| Compound | Case | Theory | Remark | Result |
|---|---|---|---|---|
| reaction ZrCl<sub>4</sub>* + AlI<sub>2</sub>* → AlClI<sub>2</sub>* + ZrCl<sub>3</sub>* on D0₂₃-structured ZrAl<sub>3</sub>(110) with Al termination | - | harmonic transition-state theory on rev-vdW-DF2 | this method missed its lab check on barriers; close to its periodic image, so may depend on the cell's size | log10 of the forward rate constant in s⁻¹ at 200 °C, per site at unit coverages 1.4; log10 of the forward rate constant in s⁻¹ at 300 °C, per site at unit coverages 3.5; log10 of the forward rate constant in s⁻¹ at 400 °C, per site at unit coverages 4.9; log10 of the reverse rate constant in s⁻¹ at 300 °C, per site at unit coverages 7.8 |
| reaction Ru(CH2CHCHCH2)(PhEt)* → Ru(CH2CHCHCH)(PhEt)* + H* on Ru(0001) precovered with 1.3 PhEt per nm² | 1.59 nm² cell, PhEt: ethylbenzene | harmonic transition-state theory on r²SCAN+rVV10//rev-vdW-DF2 | the same calculation in rev-vdW-DF2 missed its lab check on clean surfaces' barriers; an adsorbate's ring lies on the surface, and has nearly left its metal; may be too fast, as any rise to the separated fragments isn't counted | lg(k<sub>fwd</sub>/s⁻¹) at 200 °C 11.5; lg(k<sub>fwd</sub>/s⁻¹) at 300 °C 11.6; lg(k<sub>fwd</sub>/s⁻¹) at 400 °C 11.7 |
| elementary step *NiCl<sub>2</sub> → *NiCl + *Cl on the Ni/Si-terminated (010) facet of NiSi in the cell setting with b < a < c | - | harmonic transition-state theory on r²SCAN+rVV10//rev-vdW-DF2 | the same calculation in rev-vdW-DF2 missed its lab check on barriers; the saddle has no imaginary mode on a rigid slab; it probably has a faster way to split | lg(k<sub>fwd</sub>/s⁻¹) at 200 °C 11.7; lg(k<sub>fwd</sub>/s⁻¹) at 300 °C 11.8; lg(k<sub>fwd</sub>/s⁻¹) at 400 °C 11.9; log10 of the reverse rate constant in s⁻¹ at 300 °C, per site at unit coverages 6.4; log10 of the probability of reaction per surface impingement from the gas at 300 °C 0.0 |
| the reaction Rh(acac)(CO)2* → Rh(acac)(CO)* + CO* on Rh(111) precovered with 15.9 Zn per nm² | 1.57 nm² cell, acac: acetylacetonate | harmonic transition-state theory on RPBE//rev-vdW-DF2 | may be too fast, as any rise to the separated fragments isn't counted; the reactant is unbound in this method, so this means little | lg(k<sub>fwd</sub>/s⁻¹) at 200 °C 3.4; lg(k<sub>fwd</sub>/s⁻¹) at 300 °C 5.0; lg(k<sub>fwd</sub>/s⁻¹) at 400 °C 6.2 |
| CoSi<sub>2</sub>(110), Co/Si-terminated: cyclo[C(CH<sub>2</sub>CH<sub>3</sub>)(SiI<sub>3</sub>)CHCHCHCH]* → cyclo[C(CH<sub>2</sub>CH<sub>3</sub>)(SiI<sub>2</sub>)CHCHCHCH]* + I* | - | harmonic transition-state theory on RPBE//rev-vdW-DF2 | further bonds break past the saddle; the reactant is unbound in this method, so this means little | lg(k<sub>fwd</sub>/s⁻¹) at 200 °C 8.8; lg(k<sub>fwd</sub>/s⁻¹) at 300 °C 9.6; lg(k<sub>fwd</sub>/s⁻¹) at 400 °C 10.1 |
| ScBr<sub>3</sub>* dissociation to ScBr<sub>2</sub>* and Br* on the Al/Sc-terminated Al<sub>3</sub>Sc(111) surface at a preadsorbed CH<sub>3</sub>CH(CH<sub>2</sub>)CH<sub>3</sub> coverage of 3.4 nm⁻² | supercell area of 1.16 nm² | harmonic transition-state theory on rev-vdW-DF2 | this method missed its lab check on clean surfaces' barriers; the layer rearranges into a higher form than its reference, and a lower one may exist; the barrier may be too high, as the path starts above the reactants' lowest state; the saddle has no imaginary mode on a rigid slab; may be too fast, as any rise to the separated fragments isn't counted | lg(k<sub>fwd</sub>/s⁻¹) at 200 °C 6.2; lg(k<sub>fwd</sub>/s⁻¹) at 300 °C 7.2; lg(k<sub>fwd</sub>/s⁻¹) at 400 °C 8.0 |
| AlCl3(ads) → AlCl2(ads) + Cl(ads) over Cl-precovered (5.9 per nm²) Al/Rh-terminated RhAl(110) | in-plane cell area 1.01 nm² | harmonic transition-state theory on r²SCAN+rVV10//rev-vdW-DF2 | the same calculation in rev-vdW-DF2 missed its lab check on clean surfaces' barriers; an adsorbed state may be short-lived; the saddle has no imaginary mode on a rigid slab; the layer rearranges into a higher form than its reference, and a lower one may exist; may be too fast, as any rise to the separated fragments isn't counted | lg(k<sub>fwd</sub>/s⁻¹) at 200 °C 6.9; lg(k<sub>fwd</sub>/s⁻¹) at 300 °C 7.9; lg(k<sub>fwd</sub>/s⁻¹) at 400 °C 8.7 |
| CH<sub>2</sub>CH* → CH<sub>2</sub>C* + H* on Si-terminated HfSi(210) (b < c < a) | - | harmonic transition-state theory on RPBE//rev-vdW-DF2 | - | lg(k<sub>fwd</sub>/s⁻¹) at 200 °C 4.8; lg(k<sub>fwd</sub>/s⁻¹) at 300 °C 6.3; lg(k<sub>fwd</sub>/s⁻¹) at 400 °C 7.4; log10 of the reverse rate constant in s⁻¹ at 300 °C, per site at unit coverages 7.8 |
| reaction Ru(chd)(CO)3* → Ru(chd)(CO)2* + CO* on Al-terminated RuAl(100) precovered with 14.9 Al per nm² | 1.61 nm² cell, chd: 1,3-cyclohexadiene | harmonic transition-state theory on optB88-vdW//rev-vdW-DF2 | the same calculation in rev-vdW-DF2 missed its lab check on clean surfaces' barriers; the surface itself rearranges; the saddle has no imaginary mode on a rigid slab; the layer is metastable; may be too fast, as any rise to the separated fragments isn't counted | lg(k<sub>fwd</sub>/s⁻¹) at 200 °C 11.1; lg(k<sub>fwd</sub>/s⁻¹) at 300 °C 11.3; lg(k<sub>fwd</sub>/s⁻¹) at 400 °C 11.4 |
| the reaction SiHCl3* → SiHCl2* + Cl* on Si-terminated NbSi2(10-12) precovered with 3.9 CH3O per nm² | 1.53 nm² cell | harmonic transition-state theory on r²SCAN+rVV10//rev-vdW-DF2 | the same calculation in rev-vdW-DF2 missed its lab check on clean surfaces' barriers; it may split as it lands; the path may rise further; only an estimate, as no saddle converged; may be too fast, as any rise to the separated fragments isn't counted | lg(k<sub>fwd</sub>/s⁻¹) at 200 °C 7.3; lg(k<sub>fwd</sub>/s⁻¹) at 300 °C 8.1; lg(k<sub>fwd</sub>/s⁻¹) at 400 °C 8.7 |
| cleavage of AlI<sub>3</sub>* into AlI<sub>2</sub>* + I* on an Al<sub>3</sub>Ta(110) slab terminated by Al and pre-covered by 3.6 N(CH<sub>3</sub>)<sub>2</sub> per nm² | supercell area of 1.4 nm² | harmonic transition-state theory on optB88-vdW//rev-vdW-DF2 | the same calculation in rev-vdW-DF2 missed its lab check on clean surfaces' barriers; the layer rearranges into a higher form than its reference, and a lower one may exist; it may split as it lands; no saddle, and the path may rise further; may be too fast, as any rise to the separated fragments isn't counted | lg(k<sub>fwd</sub>/s⁻¹) at 200 °C 3.0; lg(k<sub>fwd</sub>/s⁻¹) at 300 °C 4.6; lg(k<sub>fwd</sub>/s⁻¹) at 400 °C 5.8 |
| the reaction MoO2(acac)2* → MoO2(CH3C(O)CC(CH3)O)(acac)* + H* on Mo(110) precovered with 5.7 CH3 per nm² | 1.75 nm² cell, acac: acetylacetonate | harmonic transition-state theory on RPBE//rev-vdW-DF2 | may be too fast, as any rise to the separated fragments isn't counted | lg(k<sub>fwd</sub>/s⁻¹) at 200 °C 6.7; lg(k<sub>fwd</sub>/s⁻¹) at 300 °C 7.9; lg(k<sub>fwd</sub>/s⁻¹) at 400 °C 8.7; log10 γ (reaction probability per gas-phase collision with the surface, no blocking by the layer, 300 °C) -13.1 |
| the reaction Ni(CO)4* → Ni(CO)3* + CO* on Si-terminated NiSi2(111) precovered with 15.6 Si per nm² | 1.15 nm² cell | harmonic transition-state theory on RPBE//rev-vdW-DF2 | the reactant is unbound in this method, so this means little | lg(k<sub>fwd</sub>/s⁻¹) at 200 °C 0.3; lg(k<sub>fwd</sub>/s⁻¹) at 300 °C 2.3; lg(k<sub>fwd</sub>/s⁻¹) at 400 °C 3.7 |
| HCOOH* → HCOO* + H* on Ir(111) already carrying 3.9 × 10¹⁴ CO/cm² | supercell area of 1.03 nm² | harmonic transition-state theory on RPBE//rev-vdW-DF2 | the reactant is unbound in this method, so this means little | lg(k<sub>fwd</sub>/s⁻¹) at 200 °C 9.0; lg(k<sub>fwd</sub>/s⁻¹) at 300 °C 9.7; lg(k<sub>fwd</sub>/s⁻¹) at 400 °C 10.2 |
| CH<sub>3</sub>CCH<sub>2</sub>N(CH<sub>3</sub>)CH<sub>3</sub>* → N(CH<sub>3</sub>)<sub>2</sub>* + CH<sub>3</sub>CCH<sub>2</sub>* on Al-terminated Ni<sub>2</sub>Al<sub>3</sub>(10-11) | - | harmonic transition-state theory on r²SCAN+rVV10//rev-vdW-DF2 | the same calculation in rev-vdW-DF2 missed its lab check on barriers | lg(k<sub>fwd</sub>/s⁻¹) at 200 °C 7.1; lg(k<sub>fwd</sub>/s⁻¹) at 300 °C 8.5; lg(k<sub>fwd</sub>/s⁻¹) at 400 °C 9.4; log10 of the reverse rate constant in s⁻¹ at 300 °C, per site at unit coverages 0.1 |
| surface reaction CH<sub>3</sub>CH<sub>2</sub>CH<sub>3</sub>* → CH<sub>3</sub>CHCH<sub>3</sub>* + H* over θ-CuAl<sub>2</sub>(101) (Al/Cu termination) | - | harmonic transition-state theory on RPBE//rev-vdW-DF2 | the reactant is unbound in this method, so this means little | lg(k<sub>fwd</sub>/s⁻¹) at 200 °C -5.0; lg(k<sub>fwd</sub>/s⁻¹) at 300 °C -2.1; lg(k<sub>fwd</sub>/s⁻¹) at 400 °C 0.0 |
| dissociation of adsorbed Si(CH3)2 into adsorbed SiCH3 and CH3 on Al/Cu-terminated η2-CuAl(001) (axis setting b < c < a) | - | harmonic transition-state theory on r²SCAN+rVV10//rev-vdW-DF2 | the same calculation in rev-vdW-DF2 missed its lab check on barriers | lg(k<sub>fwd</sub>/s⁻¹) at 200 °C 5.7; lg(k<sub>fwd</sub>/s⁻¹) at 300 °C 6.9; lg(k<sub>fwd</sub>/s⁻¹) at 400 °C 7.8; log10 of the reverse rate constant in s⁻¹ at 300 °C, per site at unit coverages 2.5 |
| splitting of Hf(NH<sub>3</sub>)F* into HfF* + NH<sub>3</sub>* on the mixed hafnium/nitrogen-terminated HfN(100) surface | - | harmonic transition-state theory on r²SCAN+rVV10//rev-vdW-DF2 | the same calculation in rev-vdW-DF2 missed its lab check on barriers | lg(k<sub>fwd</sub>/s⁻¹) at 200 °C 4.3; lg(k<sub>fwd</sub>/s⁻¹) at 300 °C 5.8; lg(k<sub>fwd</sub>/s⁻¹) at 400 °C 6.9; log10 of the reverse rate constant in s⁻¹ at 300 °C, per site at unit coverages 5.3 |
| the reaction SiI3* → SiI2* + I* on Si/Ti-terminated C54-TiSi2(131) (axes a < b < c) | - | harmonic transition-state theory on optB88-vdW//rev-vdW-DF2 | the same calculation in rev-vdW-DF2 missed its lab check on barriers | lg(k<sub>fwd</sub>/s⁻¹) at 200 °C 12.3; lg(k<sub>fwd</sub>/s⁻¹) at 300 °C 12.3; lg(k<sub>fwd</sub>/s⁻¹) at 400 °C 12.3; log10 of the reverse rate constant in s⁻¹ at 300 °C, per site at unit coverages 8.6 |
| cyclo[CCH(O)CHCHCH]* + * → cyclo[C(O)CCHCHCH]* + H* over Cu(111) | - | harmonic transition-state theory on RPBE//rev-vdW-DF2 | - | lg(k<sub>fwd</sub>/s⁻¹) at 200 °C 9.5; lg(k<sub>fwd</sub>/s⁻¹) at 300 °C 10.2; lg(k<sub>fwd</sub>/s⁻¹) at 400 °C 10.7; log10 of the reverse rate constant in s⁻¹ at 300 °C, per site at unit coverages 9.9 |
| elementary step SiH<sub>3</sub>CH<sub>3</sub>* → CH<sub>3</sub>* + SiH<sub>3</sub>* over the Si termination of TaSi<sub>2</sub>(10-12) in the presence of preadsorbed fluorine (15.7 atoms/nm²) | supercell area of 1.53 nm² | harmonic transition-state theory on r²SCAN+rVV10//rev-vdW-DF2 | the same calculation in rev-vdW-DF2 missed its lab check on clean surfaces' barriers; the surface itself rearranges; the layer rearranges into a lower form than its reference; the layer has a lower arrangement that the search missed; the barrier may be too high, as the path starts above the reactants' lowest state; counts from the reactant's rearranged layer; the top may be too high, as its layer is in a higher form than the reactant's; the search may have missed a lower arrangement of the layer; may include a further rebuilding of the surface | lg(k<sub>fwd</sub>/s⁻¹) at 200 °C -5.6; lg(k<sub>fwd</sub>/s⁻¹) at 300 °C -2.6; lg(k<sub>fwd</sub>/s⁻¹) at 400 °C -0.5 |
| the reaction Ti(CH3NCH2)(N(CH3)2)2(Cp)* → Ti(N(CH3)2)2(Cp)* + CH3NCH2* on Si-terminated TiSi(210) (axes b < c < a) | - | harmonic transition-state theory on RPBE//rev-vdW-DF2 | the barrier may be too low, as DFT didn't follow the whole path | lg(k<sub>fwd</sub>/s⁻¹) at 200 °C 12.0; lg(k<sub>fwd</sub>/s⁻¹) at 300 °C 12.1; lg(k<sub>fwd</sub>/s⁻¹) at 400 °C 12.2; log10 of the reverse rate constant in s⁻¹ at 300 °C, per site at unit coverages 2.6 |
| the reaction Ni(CO)4* → Ni(CO)3* + CO* on Al-terminated NiAl(100) | - | harmonic transition-state theory on optB88-vdW//rev-vdW-DF2 | the same calculation in rev-vdW-DF2 missed its lab check on barriers; it probably has a faster way to split; no saddle, as the path falls straight to the products | lg(k<sub>fwd</sub>/s⁻¹) at 200 °C 13.0; lg(k<sub>fwd</sub>/s⁻¹) at 300 °C 13.1; lg(k<sub>fwd</sub>/s⁻¹) at 400 °C 13.1; log10 of the reverse rate constant in s⁻¹ at 300 °C, per site at unit coverages 3.3; log10 of the probability of reaction per surface impingement from the gas at 300 °C 0.0 |
| elementary step SiH<sub>2</sub>Cl<sub>2</sub>* → SiH<sub>2</sub>Cl* + Cl* on tetragonal WSi<sub>2</sub>(112) (Si termination) with N(CH<sub>3</sub>)<sub>2</sub> pre-adsorbed at 4.0 per nm² | supercell area of 1.24 nm² | harmonic transition-state theory on RPBE//rev-vdW-DF2 | the barrier may be too high, as the path starts above the reactants' lowest state; the reactant is unbound in this method, so this means little | lg(k<sub>fwd</sub>/s⁻¹) at 200 °C -9.9; lg(k<sub>fwd</sub>/s⁻¹) at 300 °C -6.2; lg(k<sub>fwd</sub>/s⁻¹) at 400 °C -3.6 |
| reaction SiH<sub>3</sub>N(CH<sub>3</sub>)<sub>2</sub>* → N(CH<sub>3</sub>)<sub>2</sub>* + SiH<sub>3</sub>* on Co/Si-terminated CoSi(100) precovered with 3.4 CO per nm² | supercell area of 1.17 nm² | harmonic transition-state theory on rev-vdW-DF2 | this method missed its lab check on clean surfaces' barriers; an adsorbed state may be short-lived; it may split as it lands; only an estimate, as no saddle converged; may be too fast, as any rise to the separated fragments isn't counted | lg(k<sub>fwd</sub>/s⁻¹) at 200 °C 1.1; lg(k<sub>fwd</sub>/s⁻¹) at 300 °C 3.3; lg(k<sub>fwd</sub>/s⁻¹) at 400 °C 4.9 |
| the reaction CHCHCHCHCH* + O* → CHCHCHCHC* + OH* on Pt(111) | - | harmonic transition-state theory on optB88-vdW//rev-vdW-DF2 | the same calculation in rev-vdW-DF2 missed its lab check on barriers | log10 of the forward rate constant in s⁻¹ at 200 °C, per site at unit coverages 0.5; log10 of the forward rate constant in s⁻¹ at 300 °C, per site at unit coverages 2.7; log10 of the forward rate constant in s⁻¹ at 400 °C, per site at unit coverages 4.3; log10 of the reverse rate constant in s⁻¹ at 300 °C, per site at unit coverages 2.1 |
| reaction Co(CO)<sub>3</sub>(NO)* → Co(CO)<sub>3</sub>* + NO* on Al/Co-terminated CoAl(110) precovered with 4.4 CO per nm² | supercell area of 0.91 nm² | harmonic transition-state theory on RPBE//rev-vdW-DF2 | the saddle has no imaginary mode on a rigid slab; may be too fast, as any rise to the separated fragments isn't counted | lg(k<sub>fwd</sub>/s⁻¹) at 200 °C 8.5; lg(k<sub>fwd</sub>/s⁻¹) at 300 °C 9.3; lg(k<sub>fwd</sub>/s⁻¹) at 400 °C 9.8; log10 γ (reaction probability per gas-phase collision with the surface, no blocking by the layer, 300 °C) -6.1 |
| the reaction Al(EtCp)Cl2* → Al(EtCp)Cl* + Cl* on Al/Ir-terminated IrAl(110) | - | harmonic transition-state theory on RPBE//rev-vdW-DF2 | an adsorbate's ring lies on the surface, and has nearly left its metal | lg(k<sub>fwd</sub>/s⁻¹) at 200 °C 8.8; lg(k<sub>fwd</sub>/s⁻¹) at 300 °C 9.5; lg(k<sub>fwd</sub>/s⁻¹) at 400 °C 10.0; log10 of the reverse rate constant in s⁻¹ at 300 °C, per site at unit coverages 8.6 |